{"compound": "H2P2ZrO6", "space_group": "P-3", "method": "r²SCAN+D3(BJ)", "remark": "doubtful", "c-axis lattice parameter [Å]": 5.357, "observed": "a = 5.418, c = 5.579 Å (α, powder diffraction)"}
{"compound": "Nb₅Mo₃", "space_group": "P4/mmm, #123", "system": "(100) in-plane biaxial strain of -1%", "method": "r2SCAN meta-GGA", "c-axis lattice parameter [Å]": 12.88, "mass density [g/cm^3]": 9.314, "avg. NN distance rNN [Å]": 2.763, "shortest Mo–neighbor distance in the first coordination shell [Å]": 2.753, "largest Mo–ligand distance in the first coordination shell [Å]": 2.791, "strain perpendicular to the (100) plane [%]": 0.708}
{"compound": "Ba₂SeH₂", "space_group": "I4/mmm, #139", "system": "(100) in-plane biaxial strain of +0.5%", "method": "HSE06 hybrid DFT", "c-axis lattice parameter [Å]": 13.91, "mass density [g/cm^3]": 4.831, "avg. NN distance rNN [Å]": 2.812, "shortest Ba–neighbor distance in the first coordination shell [Å]": 2.639, "largest Ba–ligand distance in the first coordination shell [Å]": 2.644, "strain perpendicular to the (100) plane [%]": -0.189}